Simulation summary

r2SCAN+U run on tetragonal ZnPaMo2O8 (I-4) finished: hole mass (in the ab plane) = 2.8 m_e, hole mass (along c) = 0.70 m_e
r2SCAN+rVV10 run on Ag2ZnI4 (I-42m) finished: hole mass (in the ab plane) = 0.95 m_e, hole mass (along c) = 1.1 m_e